[HISS] Sr3Sn4Sb in I4/mcm: N(E) within ~0.4 eV of E_F = 0.408 states/eV per atom
[r²SCAN] Ca2AgAl7 in P4mm, point defect Pb_Ag, 1 in 4: N(E) within ~0.4 eV of E_F = 0.245 states/eV per atom
[r²SCAN] L10 VIr in P4/mmm, Zn substituting for Ir, 1 in 16: N(E) within ~0.4 eV of E_F = 0.900 states/eV per atom
[HSE06] Ti8N4O in P-4m2, point defect P_N (site 2 of 3), 1 in 8: N(E) within ~0.4 eV of E_F = 0.432 states/eV per atom
[PBEsol] MgNi2IrO6 in R3, neutral point defect Ni_Ir, 40-atom cell: N(E) within ~0.4 eV of E_F = 0.540 states/eV per atom, spin polarization near the Fermi level = 19.22 %, total spin moment m_s of the cell = 4.983 Bohr magnetons, max. atomic spin moment m_s = 0.775 Bohr magnetons
[r²SCAN+rVV10] TaMoSi in P-62m, point defect Re_Mo, 1 in 9: N(E) within ~0.4 eV of E_F = 0.294 states/eV per atom
[r²SCAN+D3(BJ)] 1T-NbS2 in P-3m1: N(E) within ~0.4 eV of E_F = 0.531 states/eV per atom
[rMS-RPBEl] MoPt2 in C2/m: N(E) within ~0.4 eV of E_F = 0.579 states/eV per atom
[GFN1-xTB (tight binding)] Ti2WMoS8 in Pmm2 (remark: doubtful: it relaxed to a cell whose proportions differ from the given one's by over 8%): N(E) within ~0.4 eV of E_F = 0.647 states/eV per atom
[HSE06] HfMo3Se2Te6 in P3m1, point defect As_Te (site 5 of 6), 1 in 24: N(E) within ~0.4 eV of E_F = 0.187 states/eV per atom
[HISS] NiAs-type SnCu in P6_3/mmc, point defect In_Sn, 12.5% In: N(E) within ~0.4 eV of E_F = 0.276 states/eV per atom
[HSE06] V6RhPd in Pm-3: N(E) within ~0.4 eV of E_F = 0.778 states/eV per atom